At the HSE06 level, O-vacancy defect near the interface of an amorphous ZrO₂ film on amorphous Al₂O₃ (3.2 Å into the amorphous ZrO2 from interface 1, at a site bonded to 3 Zr) (remark: one site in one model; the glass itself may hold the carrier; a lower structure may be missing; this method missed its lab check) shows a trap energy ET − EV for the +2/0 transition, with respect to the a-ZrO₂ valence band of 4.40 eV, an EC − Et (+2/0, a-ZrO₂) of 0.67 eV, a trap energy ET − EV for the +2/0 transition, with respect to the a-Al₂O₃ valence band of 4.43 eV and an EC − Et (+2/0, a-Al₂O₃) of 1.01 eV.